ZrCo2Zn (Fm-3m); DFT-PBEsol; density of electronic states g(E) within roughly 0.4 eV on either side of the Fermi level 0.515 states/eV per atom